Computed values

[HSE] corundum-type V2O3 in R-3c, +2.4% uniaxial strain along [0001]: magnetic moment per atom = 0.8 μ_B/atom
[GGA-PBEsol] Sr-Zr-Au compound SrZrAu2 in P4/mmm, no. 123, with the lattice vectors of SrZrPd2: frequency of the lowest Γ-point optical mode (negative values denote imaginary frequencies) = 73.67 1/cm
[r²SCAN] BaPtSe6 (barium platinum selenide) in P-1, no. 2 (remark: doubtful): orientationally averaged electronic relative permittivity εr,∞ = 6.984, polarization-averaged long-wavelength refractive index = 2.643
[N12] Sn3SeTeS in C2: computed energy gap = 0.0 eV
[MACE-MPA-0 (machine-learned potential)] Y-Hf-Ir-Al compound YHfIr2Al in I-4m2, no. 119 (remark: without LO-TO splitting): top zone-centre optical mode = 312 1/cm
[r2SCAN+D3(BJ)] ZrS2 (zirconium sulfide) in R-3m, no. 166, biaxial ε∥ = -1%, (0001) plane: computed energy gap = 1.1 eV; vs measured: unstrained ZrS2 (phase not stated): band gap = 1.68 eV (indirect)
[r²SCAN] CaSe2 (calcium selenide) in Cmcm, no. 63: enthalpy of formation = -1.3 eV/atom
[r²SCAN] In3Ga2Al2Sb7 in I-4m2: frequency of the lowest Γ-point optical mode (negative values denote imaginary frequencies) = 31.97 1/cm, isotropic average of the lattice thermal conductivity tensor at 300 K = 11.66 W/m-K, κ_lat ⊥ c at 300 K = 13.91 W/m-K, directionally averaged lattice thermal conductivity at 300 K without isotope scattering = 11.77 W/m-K
[HSE] Cs2NaZnF6 (cesium sodium zinc fluoride) in Fm-3m, no. 225 (remark: without LO-TO splitting): top zone-centre optical mode = 395 1/cm
[r²SCAN] Ta-Ir-In compound Ta3Ir2In3 in P-62m, no. 189: basal-plane ρe-ph at 300 K = 83.16 μΩ·cm, c-axis electron-phonon resistivity at 300 K = 72.05 μΩ·cm, electron-phonon coupling strength λ = 0.760, conduction-electron mean free path at 300 K = 3.540 nm
[r2SCAN+rVV10] TiSn2S2Se4 in P-3m1, no. 164: volume = 24 Å³/atom
[HSE] Ba2AuAgAs2 (barium gold silver arsenide) in Amm2, no. 38: volume = 28 Å³/atom
[r²SCAN] WC-type RuB, biaxial ε∥ = -1%, (10-10) plane (remark: without LO-TO splitting): top zone-centre optical mode = 563 1/cm
[HSE] Ir-In compound IrIn2 in I4/mcm, no. 140: frequency of the lowest Γ-point optical mode (negative values denote imaginary frequencies) = 59.71 1/cm
[Stillinger-Weber (force field)] CdHg4Se2Te3 in Imm2, no. 44, +1% biaxial strain parallel to (010), zero out-of-plane strain (remark: without LO-TO splitting): top zone-centre optical mode = 225 1/cm
[DD-RSH-CAM] Sc3InN4 in I4/mmm, at 1.5 GPa: computed direct band gap = 1.915 eV